Calculated properties

* α-cristobalite SiO2(101) with 4.9 single silanols per nm², C atom (in C7H12NZr; bonded to H, 2 C and Zr; one of 5 alike) of the adsorbed product of the step O-Zr(C5H5)(NMe2)2* → O-ZrH(C5H5)(NMe2)* + MeN=CH2 (earlier: ZrCp(NMe2)3 binds at O-H and loses NMe2 as HNMe2), coverage 0.61 per nm²: HSE06 ΔSCF on r2SCAN+rVV10 geometries (remark: its lab check passed, but had no case like this; the product may have lower forms) C 1s core-electron binding energy (CEBE) from the adsorbate-free substrate's vacuum level on a scale anchored to one measured line 290.49 eV
* bare Mo(110) surface, C atom (bonded to 2 H, C and Ru, and to 3 Mo of the surface) of intact adsorbed (2,4-dimethylpentadienyl)(ethylcyclopentadienyl)ruthenium, coverage 0.89 per nm²: r2SCAN ΔSCF on r2SCAN+rVV10 geometries (remark: its lab check passed, but had no case like this; partly dissociated, with a bond stretched by over 18%) binding energy of the C 1s photoemission line (zero at the Fermi level, calibrated using one measured line) 284.94 eV
* bare (100)-oriented silicon surface with asymmetric dimers in a primitive (2×2) pattern, C atom (bonded to 3 H and N; one of 8 alike) of intact adsorbed Ti(NMe2)4, coverage 0.85 per nm²: HSE06 ΔSCF on r2SCAN+rVV10 geometries (remark: its lab check passed, but had no case like this; partly dissociated, with a bond stretched by over 18%) C 1s core-electron binding energy (CEBE) from the adsorbate-free substrate's vacuum level on a scale anchored to one measured line 290.73 eV
* Ru(0001) slab with an ordered (2×2) overlayer of O adatoms in threefold hcp positions (¼ monolayer), C atom (in C2H6NSi; bonded to 3 H and N; one of 2 alike) of reacted SiH3(NMe2) (split into C2H7NSi (on Ru) and 2 × H (on Ru)), coverage 0.99 per nm²: r2SCAN ΔSCF on r2SCAN+rVV10 geometries (remark: its lab check passed, but had no case like this; other products may be lower; the hole is probably overscreened in this small cell) binding energy of the C 1s photoemission line (zero at the Fermi level, calibrated using one measured line) 285.92 eV
* hydroxylated m-HfO₂(1̄11) with terminal and bridging OH coverages of 2.3 and 2.3 nm⁻², C atom (bonded to 3 H and O; one of 3 alike) of intact adsorbed Si(nPr)(OMe)3, coverage 0.76 per nm²: PBEsol ΔSCF on r2SCAN+rVV10 geometries (remark: its lab check passed, but had no case like this) C 1s core-electron binding energy (CEBE) from the adsorbate-free substrate's vacuum level on a scale anchored to one measured line 291.20 eV
* amorphous Al₂O₃ bearing 7.2 OH groups per square nanometer, C atom (bonded to 2 H, C and Ru) of intact adsorbed RuCpEt(CO)2, coverage 0.90 per nm²: PBEsol ΔSCF on r2SCAN+rVV10 geometries (remark: its lab check passed, but had no case like this; one small patch, and a learned potential made the glass; the surface is metastable, as it has a lower form) C 1s core-electron binding energy (CEBE) from the adsorbate-free substrate's vacuum level on a scale anchored to one measured line 289.37 eV